A sulfur-on-nitrogen substitution (S_{N}) in alpha-trisilicon tetranitride (on the 6c site with 3 Si neighbours at a mean 1.73 Å) was studied in r2SCAN (remark: this charge state isn't settled), where its nearest-neighbour S–Si distance, charge state +1 equals 2.08 Å, its distance of the S atom from the lattice site, charge +1 equals 0.47 Å, its nearest-neighbour S–Si distance, charge state 0 equals 2.07 Å, its distance of the S atom from the lattice site, charge 0 equals 0.95 Å, its nearest-neighbour S–Si distance, charge state -1 equals 2.05 Å and its distance of the S atom from the lattice site, charge -1 equals 0.36 Å.